First-principles data

LaGeSe3 (P21/c); r2SCAN+rVV10; cell volume per atom: 27 Å^3/atom
tetragonal Pt2CoMo (P4/mmm); r2SCAN; cell volume per atom: 14 Å^3/atom
orthorhombic Ta16CrAl7O48 (Fmmm); r2SCAN; cell volume per atom: 11 Å^3/atom
hexagonal CdK6Te4 (P63mc); r2SCAN; cell volume per atom: 41 Å^3/atom
γ-Nb4N3 (I4/mmm); PBEsol; cell volume per atom: 12 Å^3/atom
monoclinic LiSiF5 (C2/c); r2SCAN+rVV10; cell volume per atom: 10 Å^3/atom
1T-hafnium disulfide (P-3m1); r2SCAN+rVV10; cell volume per atom: 22 Å^3/atom
Ba24Sr11GaO36 (Pm); r2SCAN0; cell volume per atom: 20 Å^3/atom